Task: estimate the r²SCAN result for GaNi2Y (Pmma, no. 51).
Answer: mean Bader charge (Y) 1.63 e, mean Bader charge (Ni) -0.54 e and mean Bader charge (Ga) -0.54 e